Computed values

Calculations on ordered Ba0.5Ca1.5Ge (Pmc21) with HSE12+SOC yield a calculated electronic band gap of 0.85 eV.